Simulation summary

We ran r2SCAN on ScIrRhSi2 (I-4m2) (remark: without LO-TO splitting) and found that its highest zone-center phonon frequency is 532 cm⁻¹.
When Ag2Cu2TiSe4 (I-42m) is calculated with HSE06 (remark: without LO-TO splitting), the highest zone-center phonon frequency is 330 cm⁻¹.
We ran PBEsol on LaBiO2Te (I4mm, No. 107) (remark: without LO-TO splitting) and found that its highest zone-center phonon frequency is 410 cm⁻¹.
When TiCdGa2 (P4/mmm, No. 123) is calculated with r2SCAN (remark: without LO-TO splitting), the highest zone-center phonon frequency is 242 cm⁻¹.